First-principles data

crystal, symmetry, system, functional, result
NixMg1−xO (x = 0.875), Fm-3m, substitutionally disordered alloy, HSE06, calculated band gap 4.60 eV
SrYCuSe2S, Cmcm, "(001) surface, ending in half a plane of SrCuS over Se", r2SCAN, outer atoms move out from slab middle (Sr) -0.58 Å; outer atoms move out from slab middle (S) 0.02 Å; outer atoms move out from slab middle (Cu) -0.29 Å